LaCo2In [Pmma]
functional: DFT-r2SCAN
mean Bader charge (La): 1.31 e
mean Bader charge (Co): -0.34 e
mean Bader charge (In): -0.62 e

C13H10BrNO2 [P-1]
functional: r2SCAN+rVV10
mean Bader charge (C): 0.23 e
mean Bader charge (H): 0.08 e
mean Bader charge (O): -1.17 e
mean Bader charge (N): -1.29 e
mean Bader charge (Br): -0.09 e

Sr2FeAuO6 [C2/m]
functional: r2SCAN+U
mean Bader charge (Sr): 1.63 e
mean Bader charge (Fe): 1.94 e
mean Bader charge (Au): 1.64 e
mean Bader charge (O): -1.14 e

SrLaN2 [C2/m]
functional: DFT-r2SCAN
mean Bader charge (Sr): 1.41 e
mean Bader charge (La): 1.51 e
mean Bader charge (N): -1.46 e

Sr5RhAg [P21/m]
functional: DFT-r2SCAN
mean Bader charge (Sr): 0.92 e
mean Bader charge (Rh): -2.51 e
mean Bader charge (Ag): -2.10 e

PbSn3Br8 [R-3m]
functional: r2SCAN+rVV10
mean Bader charge (Pb): 1.19 e
mean Bader charge (Sn): 1.19 e
mean Bader charge (Br): -0.59 e

β-LiAlH4
functional: r2SCAN+rVV10
mean Bader charge (Li): 0.91 e
mean Bader charge (Al): 2.32 e
mean Bader charge (H): -0.81 e

PdPt5B3 [C2/m]
functional: DFT-r2SCAN
mean Bader charge (Pd): 0.07 e
mean Bader charge (Pt): -0.25 e
mean Bader charge (B): 0.39 e

SrNiTi(PO4)3 [R3]
functional: r2SCAN+U
mean Bader charge (Sr): 1.73 e
mean Bader charge (Ni): 1.57 e
mean Bader charge (Ti): 2.50 e
mean Bader charge (P): 3.89 e
mean Bader charge (O): -1.46 e

SrMg5Pd2 [Immm]
functional: DFT-r2SCAN
mean Bader charge (Sr): 1.36 e
mean Bader charge (Mg): 1.16 e
mean Bader charge (Pd): -3.57 e

SrPd2F6 [C2/m]
functional: r2SCAN+rVV10
mean Bader charge (Sr): 1.74 e
mean Bader charge (Pd): 1.16 e
mean Bader charge (F): -0.68 e

Ni5Rh5Pt2 [C2/m]
functional: DFT-r2SCAN
mean Bader charge (Ni): 0.25 e
mean Bader charge (Rh): -0.09 e
mean Bader charge (Pt): -0.40 e

RbCaIBr2 [P4mm]
functional: r2SCAN+rVV10
mean Bader charge (Rb): 0.88 e
mean Bader charge (Ca): 1.54 e
mean Bader charge (I): -0.79 e
mean Bader charge (Br): -0.82 e

CaHf4Pd5 [P4/mmm]
functional: DFT-r2SCAN
mean Bader charge (Ca): 1.33 e
mean Bader charge (Hf): 1.63 e
mean Bader charge (Pd): -1.57 e

Ag4SeF2 [Fdd2]
functional: DFT-r2SCAN
mean Bader charge (Ag): 0.51 e
mean Bader charge (Se): -0.51 e
mean Bader charge (F): -0.76 e

InBi [P63/m]
functional: r2SCAN+rVV10
mean Bader charge (In): 0.09 e
mean Bader charge (Bi): -0.09 e

LiCaI3 [P21/m]
functional: r2SCAN+rVV10
mean Bader charge (Li): 0.89 e
mean Bader charge (Ca): 1.53 e
mean Bader charge (I): -0.81 e

Rb3CePu2S6 [C2/m]
functional: r2SCAN+rVV10
mean Bader charge (Rb): 0.80 e
mean Bader charge (Ce): 1.87 e
mean Bader charge (Pu): 1.84 e
mean Bader charge (S): -1.32 e

ZnFe2F6 [P21/c]
functional: r2SCAN+U
mean Bader charge (Zn): 1.51 e
mean Bader charge (Fe): 1.61 e
mean Bader charge (F): -0.79 e

LaNi2Al [R-3m]
functional: DFT-r2SCAN
mean Bader charge (La): 1.38 e
mean Bader charge (Ni): -1.38 e
mean Bader charge (Al): 1.38 e

Ca2Ag4In3 [P-3m1]
functional: DFT-r2SCAN
mean Bader charge (Ca): 1.36 e
mean Bader charge (Ag): -0.60 e
mean Bader charge (In): -0.11 e

La5RuGe2 [Pbam]
functional: DFT-r2SCAN
mean Bader charge (La): 1.14 e
mean Bader charge (Ru): -1.91 e
mean Bader charge (Ge): -1.89 e

Hg6TiAs4Cl7 [Pa-3]
functional: r2SCAN+rVV10
mean Bader charge (Hg): 0.41 e
mean Bader charge (Ti): 1.89 e
mean Bader charge (As): 0.08 e
mean Bader charge (Cl): -0.67 e

Mn3RhPd12 [P4/mmm]
functional: DFT-r2SCAN
mean Bader charge (Mn): 0.97 e
mean Bader charge (Rh): 0.13 e
mean Bader charge (Pd): -0.25 e

YHf2B6 [P6/mmm]
functional: DFT-r2SCAN
mean Bader charge (Y): 1.58 e
mean Bader charge (Hf): 1.69 e
mean Bader charge (B): -0.83 e

Mg3MnO4 [I4/mmm]
functional: r2SCAN+U
mean Bader charge (Mg): 1.75 e
mean Bader charge (Mn): 1.46 e
mean Bader charge (O): -1.68 e

C8H14CuN4O8 [P21/c]
functional: r2SCAN+rVV10
mean Bader charge (Cu): 1.24 e
mean Bader charge (C): 0.66 e
mean Bader charge (O): -1.26 e
mean Bader charge (N): -0.80 e
mean Bader charge (H): 0.48 e

BaNi3Si2 [P63/mmc]
functional: DFT-r2SCAN
mean Bader charge (Ba): 1.18 e
mean Bader charge (Ni): -0.45 e
mean Bader charge (Si): 0.09 e

RbAlH2 [Pnma]
functional: DFT-r2SCAN
mean Bader charge (Rb): 0.81 e
mean Bader charge (Al): 0.81 e
mean Bader charge (H): -0.81 e

Ru5Al6Ge [Immm]
functional: DFT-r2SCAN
mean Bader charge (Ru): -2.28 e
mean Bader charge (Al): 2.04 e
mean Bader charge (Ge): -0.81 e

YRuSi2 [Pnma]
functional: DFT-r2SCAN
mean Bader charge (Y): 1.67 e
mean Bader charge (Ru): -1.15 e
mean Bader charge (Si): -0.26 e

Bi2CrSe4Cl [C2/m]
functional: r2SCAN+rVV10
mean Bader charge (Bi): 1.23 e
mean Bader charge (Cr): 1.27 e
mean Bader charge (Se): -0.75 e
mean Bader charge (Cl): -0.71 e